Calculated properties

crystal & space group & system & theory & maximum host-atom displacement [Å] \\
\hline
ordered InGa0.5Al0.5O3 & #8 & neutral vacant oxygen site (site 1 of 6), 30-atom supercell & PBEsol & 0.225 \\
Au2Ag & #71 & neutral interstitial silver, 27-atom supercell & PBEsol & 0.464 \\
TiWAlC & #164 & neutral interstitial carbon, 32-atom supercell & LDA & 0.195 \\